Calculated properties

Task: estimate the transition-state theory on r2SCAN+rVV10 result for the reaction O-[C5H13O2Si]* + HfCl4 → O-HfCl3* + [C5H13O2Si]Cl at a full inhibitor layer of trimethoxy(propyl)silane (bound by Si(nPr)(OMe)3 + H* → SiC5H13O2* + CH4O; 1.8 per nm²) on TiN(111), with a full layer of O in the places of the next N, and H on one O in three (1.62 nm² cell, gas at 10 Pa) (remark: not checked against measurements; from a constrained structure, not a true saddle; with estimated vibrations).
Answer: log10 of the first-order pre-exponential factor for reaction of the adsorbed species in s⁻¹ at 250 °C 10.9 and log10[k(250 °C)/s⁻¹] for the adsorbed precursor state reacting -27.1

Task: estimate the ωB97M-V//r2SCAN+rVV10 result for the reaction N-AlEt2* + NH3 → N-AlEt(NH2)* + C2H6 (co-reactant's ligand exchange; following N-H* + AlEt3 → N-AlEt2* + C2H6; the grafted Al is bonded to one N and two NH2 of the surface) on β-Si3N4(0001) with 6.0 NH2 and 6.0 NH per nm² (1.50 nm² cell) (remark: not checked against measurements).
Answer: adsorption energy before reaction, E(adsorbed) − E(separated) -0.34 eV, ΔE_rxn from the separated reactants to the separated products -0.96 eV, reaction energy from separated reactants to separated products, best site found -1.17 eV, reaction energy excluding product desorption (separated reactants to adsorbed products) -1.22 eV and energy of desorption of the gaseous product 0.26 eV

Task: estimate the r2SCAN+rVV10//rev-vdW-DF2 result for an adlayer of iPr-dad on Al/Co-terminated CoAl(110) (1.6 nm² cell, iPr-dad: 1,4-diisopropyl-1,4-diazabutadiene) (remark: not checked against measurements; at best metastable in rev-vdW-DF2; a forced packing, past saturation; the energy of spin polarization is rev-vdW-DF2's; the slab's lower magnetic state isn't used).
Answer: ΔE_ads per adsorbate (mean, 3.1 nm^-2, negative = exothermic) -0.51 eV

Q: What does r2SCAN+rVV10 give for the reaction NH3(g) → NH2* + H* (dissociative adsorption; NH2 goes to the Al adatom and H to the N rest atom) at an adatom and the nearest rest atom (bare Al and bare N) on clean (2×2)-reconstructed AlN(0001̄) with aluminum adatoms (1.00 nm² supercell)?
A: The change in activation energy on including ZPE, with the adsorbed state as the initial state is -0.14 eV, the zero-point vibrational energy (ZPVE) correction to the TS energy, relative to the separated reactants is -0.02 eV, the ZPE contribution to the adsorption energy of the precursor state before reaction is 0.13 eV and the zero-point energy correction to the reaction energy from the separated reactants to the product is 0.05 eV.

Task: estimate the CCSD(T)//ωB97X-D3(BJ) result for the gas-phase abstraction reaction of SiBr₄ with CH₃ to give SiBr₃ and CH₃Br.
Answer: enthalpy change of the reaction at 298 K 80.6 kJ/mol

Q: What does r2SCAN+rVV10//rev-vdW-DF2 give for SiCl₂F₂ adsorbate on CoSi₂(111), Si-terminated (remark: the same calculation in rev-vdW-DF2 missed its lab check)?
A: The E_ads (negative if bound) is -0.35 eV and the formation energy ΔE_f with respect to gaseous HF, SiH₄, HCl and H₂ is -4.76 eV.

Q: What does LAK on r2SCAN geometries give for an O atom (bonded to 1 In, 1 Ga and 2 Zn; 3.59 Å from the defect) at an O vacancy holding one H (charge +1; as H on metal; the missing O was bonded to 2 In and 1 Ga; nearest metals In at 2.1 Å, In at 2.2 Å, Ga at 2.9 Å, Zn at 3.8 Å and Zn at 4.1 Å) in low-density amorphous InGaZnO₄ (5.53 g/cm³) (remark: such values missed their lab check; a learned potential made the glass)?
A: The ¹⁷O QCC (C_Q) is -2.74 MHz.

Task: estimate the r2SCAN+rVV10 result for a single Pd adatom on H-terminated Si(111) (one H per surface Si atom) (remark: this method missed its lab check on metal adatoms; it lies within the top layers, so is no ordinary adatom).
Answer: E_ads (vs. isolated atom, negative = bound) -3.531 eV

Q: What does DD-PBE0 on HSE06 geometries give for Al on Si's site next to F on O's site in α-quartz SiO2 [P3221] (charge +1, spin 1/2, about C1 symmetry, nucleus: Si with 4 O at 1.59 to 1.65 Å, 1.65 Å from the atom with the most spin) (remark: HSE06, which gave the structure, may spread the hole too far; the isotropic part lacks core polarization)?
A: The isotropic HFCC of ²⁹Si is 25.1 MHz and the ²⁹Si anisotropic hyperfine parameter b (with A∥ = a + 2b) is -0.60 MHz.

Task: estimate the r2SCAN+rVV10 result for the reaction Si-H + HF → Si-F + H2 of one molecule with one Si-H bond in hydrogenated amorphous silicon nitride (SiN:H) with 20% H (modelled as Si44N62H26) (at one 1.48 Å bond picked for a low transition state, with the attacked Si bonded to H at 1.48, N at 1.69, N at 1.72 and N at 1.78 Å, and the leaving H to 1 Si) (remark: not checked against measurements; the glass is a bond-switching model).
Answer: ΔE(free molecule + empty glass → pre-reaction complex) -0.87 eV

Q: What does r2SCAN+rVV10 give for an isolated slab with 8 metal-atom layers built from bulk P42/nmc HfO₂ in the (100) orientation (indexed with a = 3.6 Å, b = 3.6 Å, c = 5.2 Å, 1 × (O → 2 Cl) per 37 Å² surface cell on each side) (remark: not checked against measurements)?
A: The bulk energy difference ΔE, parent phase minus monoclinic (P21/c) phase is 127.8 meV per cation.

Q: What does DD-PBE0 on HSE06 geometries give for a Cu dopant on a Ga site (CuGa) in beta-Ga₂O₃ [C2/m, #12] (charge -1, spin 1/2, on the Ga site with 6 O at a mean 2.00 Å, about C1 symmetry, nucleus: Cu with 6 O at 1.95 to 2.25 Å, part of the defect and with the most spin) (remark: not checked against measurements)?
A: The ⁶³Cu NQCC (eQV_zz/h) is -138 MHz.

Q: What does PBE0-D3(BJ) on r2SCAN+rVV10 geometries give for the reaction Si-C + H2O → Si-OH + H-C of one molecule with one Si-C bond in SiBCN glass (H atomic fraction 8%, model stoichiometry Si₂₈B₂₄N₅₄C₈H₁₀) (for one representative 1.9 Å Si–C bond, attacked Si coordinated by 2 N and 2 C, leaving C by 2 B and 2 Si, at 95°, 115° and 130° to the breaking bond) (remark: the same calculation in r2SCAN+rVV10 missed its lab check on reaction energies; the glass is a bond-switching model; other bonds change too; this glass's gap and easiest reactions may be those of defects; the attacked bond doesn't fully break)?
A: The reaction energy relative to the gas-phase molecule and the pristine glass (negative = exothermic) is 1.61 eV.

Q: What does HSE06-D3(BJ)//r2SCAN+rVV10 give for a neutral Al atom on Ga's site in H-terminated GaN(0001̄) (0.75 ML H coverage, 1.05 nm² surface cell) (remark: r2SCAN+rVV10 missed its lab check)?
A: The segregation energy from the sixth atomic layer to the second atomic layer, negative if favourable is 0.00 eV and the segregation energy to the 4th atomic layer from the 6th (negative = energetically favored) is 0.00 eV.

Q: What does r2SCAN give for the Si-C pair (Si(C)–Cᵢ) in 4H-SiC [P6₃mc, #186] (4H structure, charge state 0, at the carbon site coordinated by 4 silicon atoms at 1.89 Å) (remark: such values missed their lab check; the frozen core may make Si's shifts 10 to 20% too large)?
A: The initial-state shift in Si 2p core-electron binding energy (ΔCEBE) from its perfect-crystal value, for a single atom 3.5 Å from the defect center is -0.28 eV, the initial-state shift in Si 2p core-electron binding energy (ΔCEBE) from its perfect-crystal value, for a single atom 3.6 Å from the defect center is -0.32 eV and the initial-state shift in Si 2p core-electron binding energy (ΔCEBE) from its perfect-crystal value, for a single atom 4.2 Å from the defect center is -0.30 eV.

Task: estimate the PBEsol ΔSCF on r2SCAN+rVV10 geometries result for a surface Ti atom (bonded to 8 Si, and to N of the adsorbate; 0.1 Å above the adsorbate-free surface's top heavy atom; one of 2 alike) beside intact adsorbed Hf(NMe2)4 on clean C54-TiSi₂(001) (surface coverage 0.64 nm⁻²) (remark: its lab check passed, but had no case like this; the thin slab distorts; the surface is metastable, as it has a lower form; its calibration, in a metal, may not carry over).
Answer: Ti 2p3/2 core-electron binding energy (CEBE) from E_F on a scale anchored to one measured line 454.13 eV